NaLi2In3Se3S3 in I2_12_12_1, #24 by r2SCAN+rVV10 -> mean atomic volume 25.5 Å³ per atom